Computed values

DFT-LDA run on La₂Lu₂Te₂SeS (P2/m) finished: density of states N(E) averaged over approximately E_F ± 0.4 eV = 0.496 states/eV per atom
PET-OMat-S (machine-learned potential) run on (11-20) SrBeSbH surface (P3m1), film thickness 12.6 Å finished: specific surface energy = 0.63 J m-2